Computed values

crystal  theory  remark  energy of the substitutional S above the most stable state of S there [eV]  energy of the S interstitial or interstitialcy above the most stable state of S there [eV]
S diffusion along the Σ5 (210)[001] symmetric tilt grain boundary in fcc Ag  RPBE  the same calculation in r2SCAN missed its lab check  0.00  0.16